The tin impurity atom on the (110) facet of W in Im$\bar{3}$m, #229 ((5 4 $\bar{1}$) vicinal slab, no reconstruction, steps ∥ [1$\bar{1}$1], terraces 11.6 Å across, 1 Sn/8.2 Å of step, Sn-for-W substitution in the surface layer at the step foot) was studied in DFT-PBEsol (remark: the guest largely left this site as it relaxed; converged only to about 0.04 eV), where its work function change relative to the clean surface equals 0.03 eV.
N atom adsorption on the (111) surface of Rh in Fm$\bar{3}$m, #225 (surface: vicinal (332) (unreconstructed), step: B (close-packed, triangular microfacet), terrace width: 12.3 Å, coverage: 1 N/8.0 Å of step, site: mid-terrace hcp hollow, coordination: 3 Rh_terrace) was studied in DFT-PBEsol (remark: converged only to about 0.04 eV), where its work function change relative to the clean surface equals 0.07 eV.